First-principles data

Pd2Au intermetallic [I4/mmm, #139], Ga-for-Au substitution (Ga_Au), on 1 of 9 sublattice sites
functional: DFT (LDA)
remark: doubtful: it includes the strain energy of another functional's geometry
substitution energy: -1.58 eV

strontium lutetium oxide Sr3Lu4O9 [R3, #146], Zr-for-Lu substitution (Zr_Lu) (site 3 of 4), on 1 of 8 sublattice sites
functional: r2SCAN+rVV10
substitution energy: 1.07 eV

VRh3 intermetallic [Pm-3m, #221], Cu-for-vanadium substitution (Cu_V), on 1 of 8 sublattice sites
functional: DFT-PBEsol
substitution energy: 1.78 eV

Ga7P2Sb5 [Cm, #8], Si-for-Ga substitution (Si_Ga) (site 1 of 7), on 1 of 21 sublattice sites
functional: DFT (LDA)
remark: doubtful: it includes the strain energy of another functional's geometry
substitution energy: 0.95 eV

LaIr3Pt2 intermetallic [P6/mmm, #191], K-for-La substitution (K_La), on 1 of 6 sublattice sites
functional: hybrid DFT (HSE06)
remark: doubtful
substitution energy: 5.24 eV

La8P3NS3 [R-3m, #166], Cl-for-S substitution (Cl_S), on 1 of 6 sublattice sites
functional: hybrid DFT (HSE06)
substitution energy: 0.80 eV

TiTaRu2 [Cmmm], Mn substituting for Ru (site 1 of 2), 1 in 12
functional: DFT-PBEsol
substitution energy: 0.14 eV

C15 ZrMo2 [Fd-3m, #227], vanadium-for-Zr substitution, on 1 of 8 sublattice sites
functional: DFT (LDA)
remark: doubtful: it includes the strain energy of another functional's geometry
substitution energy: 1.71 eV

Pb4S3Se [Pmmm], As substituting for Se, 1 in 4
functional: MACE-MPA-0 (machine-learned potential)
remark: doubtful: it includes the strain energy of another functional's geometry
substitution energy: 1.42 eV

PtAg2Cu3 intermetallic [Pmmm, #47], Cd-for-Ag substitution (Cd_Ag), on 1 of 12 sublattice sites
functional: DFT (r2SCAN)
substitution energy: -0.52 eV

ordered Ge0.9375Si0.0625 [Fmm2, #42], Ga-for-Ge substitution (Ga_Ge) (site 4 of 5), on 1 of 30 sublattice sites
functional: SOGGA
remark: doubtful: it includes the strain energy of another functional's geometry
substitution energy: 0.16 eV

ZrFeZn4 intermetallic [F-43m, #216], Cr-for-Fe substitution (Cr_Fe), on 1 of 4 sublattice sites
functional: hybrid DFT (HSE06)
remark: doubtful: it includes the strain energy of another functional's geometry
substitution energy: -6.30 eV

In2GaAs2Sb [I-4m2, #119], Pb-for-In substitution (Pb_In), on 1 of 10 sublattice sites
functional: MS-PBEl
remark: doubtful: it includes the strain energy of another functional's geometry
substitution energy: 1.03 eV

Nb7V intermetallic [I4/mmm, #139], Zr-for-vanadium substitution (Zr_V), on 1 of 4 sublattice sites
functional: MACE-MPA-0 (machine-learned potential)
substitution energy: 0.17 eV

fcc iron, substitutional Pt (Pt_Fe), on 1 of 27 sublattice sites
functional: hybrid DFT (HSE06)
remark: doubtful: it includes the strain energy of another functional's geometry
substitution energy: -1.25 eV

lead dioxide [Pnma, #62], Co-for-Pb substitution (Co_Pb), on 1 of 8 sublattice sites
functional: DFT (r2SCAN)
substitution energy: 0.69 eV

Ta3W4Cr intermetallic [P4/mmm, #123], Mn-for-Cr substitution (Mn_Cr), on 1 of 4 sublattice sites
functional: hybrid DFT (HSE06)
substitution energy: 0.80 eV

CaAg2 intermetallic [Imma, #74], Y-for-Ca substitution (Y_Ca), on 1 of 8 sublattice sites
functional: r2SCAN+SOC
remark: doubtful: it includes the strain energy of another functional's geometry
substitution energy: 0.10 eV

scandium zirconium nitride Sc3ZrN4 [Cmmm, #65], C-for-N substitution (C_N) (next to 4 Sc and 2 Zr), on 1 of 16 sublattice sites
functional: DFT (r2SCAN)
substitution energy: 2.42 eV

ordered Sn0.25Ge0.75 [P-1, #2], P-for-Sn substitution (P_Sn) (next to 2 Ge and 2 Sn), on 1 of 8 sublattice sites
functional: DFT (r2SCAN)
remark: doubtful
substitution energy: 0.15 eV

calcium rhodium arsenide CaRh6As4 [P-6m2, #187], Bi-for-As substitution (Bi_As) (9-fold site), on 1 of 12 sublattice sites
functional: optB88-vdW
remark: doubtful: it includes the strain energy of another functional's geometry
substitution energy: 2.20 eV

Si2C [Cm], N substituting for C (site 1 of 4), 1 in 12
functional: DFT (LDA)
remark: doubtful: it includes the strain energy of another functional's geometry
substitution energy: -0.59 eV

RbMgBi intermetallic [P4/nmm, #129], Se-for-Bi substitution (Se_Bi), on 1 of 8 sublattice sites
functional: DFT (r2SCAN)
substitution energy: -0.55 eV

VTe2H [R3m, #160], Nb-for-vanadium substitution (Nb_V), on 1 of 13 sublattice sites
functional: r2SCAN+D3(BJ)
substitution energy: -0.87 eV